Computed values

PBEsol on HSE06 geometries predicts that the Zn-Zn pair (Zn_Si–Zn_Si) in silicon (Si) (charge 0, spin 1, about D3d symmetry, nucleus: Si with 4 Si at 2.36 Å, 3.83 Å from the atom with the most spin, mean of 6 alike) (remark: the ground state is unsure; probably depends on the cell's size) has a net spin on the atom (in its Voronoi cell) of 0.014 electrons.